Computed values

a hexagonal LaRuIn(101̄0) slab in P6̄2m (19.3 Å thick film) was studied in vdW-DF-cx, where its computed band gap equals 0.00 eV.